First-principles data

InScMn2O6 in P-3m1, -2.4% biaxial strain in the (0001) plane by PET-OMat-S (machine-learned potential) → E_strain 12.11 meV atom⁻¹, average of the two in-plane principal stresses (tension taken as positive) -7.078 GPa
pyrophanite (manganese titanate), -1.5% equibiaxial strain in (0001) by GGA-PBE → largest single-site spin moment (m_max) 3.805 μ_B [lab value: unstrained MnTiO3 (trigonal, R-3): ordered moment 4.55 μB (for Mn, 4.2 K)]